Computed values

Within r2SCAN, interstitial hydrogen near the interface between SiO2 and Si(001) (7.1 Å into the Si from interface 1, bonded to 2 Si at charge +1, bonded to 1 Si at charge -1) (remark: one site in one model; a metastable level in HSE06; the same calculation in HSE06 missed its lab check) is found to have a trap energy ET − EV for the +1/0 transition, referenced to the Si valence band of 0.62 eV. a regular Si-Si bond with added H near the interface of Si4O5N2 on Si(001) (1.0 Å into the Si from interface 1) was studied in HSE06 (remark: one site in one model; one charge is only metastable; the defect moves or rebonds away from this site; this method missed its lab check), where its trap energy ET − EV for the 0/-1 transition, referenced to the Si valence band equals 1.24 eV.